DFT results

compound & theory & remark & n-type Schottky barrier height [eV] & p-type Schottky barrier height [eV] & experiment \\
\hline
Fm-3m Ag(111) on R-3c Al2O3(01-12) & r2SCAN+rVV10 with HSE06 band edges & this method failed a lab check: a barrier's change between two metals on one substrate & 3.91 & 4.28 & Ag on Al2O3: Schottky barrier for electrons = 2.71 eV (film, 77 K, 2.5 nm thermally grown AlOx tunnel barrier, Fowler-Nordheim tunnelling onset) \\